DFT results

Task: estimate the HSE06-D3(BJ)//r²SCAN+rVV10 result for the etch step (*Si)2(*SiF)CF → the surface without it + CF2(g) (CF2 leaving, with its neighbour's F; C in place of the reacting Si atom) on (2×1) Si(100) with one fluorine atom chemisorbed on each atom of the surface dimers (lateral cell size: 1.18 nm²) (remark: r2SCAN+rVV10 missed its lab check on barriers; for the first to leave a perfect terrace; the products lie above the transition state; the saddle covers only part of the step).
Answer: E_act 4.59 eV and effective barrier (largest energy rise from an earlier to a later state along the pathway, including desorption) 6.28 eV

Task: estimate the RPBE//r²SCAN+rVV10 result for the etch step (*O)2HfF2 + HF(g) → (*O)HfF3 + *OH (HF breaking the Hf-O back bond; once the site has reacted with 1 HF; Hf in place of the reacting Si atom; the site also has a dative bond to *OH) on hydroxylated α-cristobalite SiO2(101) (4.9 OH/nm², single silanols) (lateral cell size: 1.63 nm²) (remark: r2SCAN+rVV10 missed its lab check on barriers; the saddle covers only part of the step).
Answer: energy barrier from the adsorbed reactants to the transition state 0.10 eV, E_TS (relative to separated reactants) -0.06 eV, reverse activation barrier measured from an intermediate state 0.31 eV and overall barrier height (largest energy of any state relative to any preceding state) 0.25 eV

Q: What does RPBE//r²SCAN+rVV10 give for the reaction SiHCl3(g) → SiCl3* + H* (dissociative adsorption; SiCl3 goes to the Ge atom and H to the Si atom) at neighbouring atoms of two dimers in one row (bare Si and bare Ge) on clean Si(001)-(2×1) (2.36 nm² simulation cell) (remark: r2SCAN+rVV10 missed its lab check on barriers; the path was followed in a higher electronic state)?
A: The activation barrier from the adsorbed state is 0.49 eV, the TS energy vs. separated reactants is 0.69 eV, the reverse barrier is 1.58 eV and the energetic span δE, max(E_j − E_i) with state j after state i is 0.69 eV.